Calculations on a surface Mo atom (bonded to H and 10 Mo, and to Si of the adsorbate; level with the adsorbate-free surface's top heavy atom; one of 3 alike) beside intact adsorbed SiH3Cl on adsorbate-free Mo (110) facet (at a coverage of 0.89/nm²) with r2SCAN+rVV10 (remark: at best metastable, as a reacted form is lower) yield a bond length Mo-H of 1.81 Å, a shortest bond length Mo-Mo of 2.70 Å, a longest bond length Mo-Mo of 3.19 Å and a bond length Mo-Si (to the adsorbate) of 2.49 Å.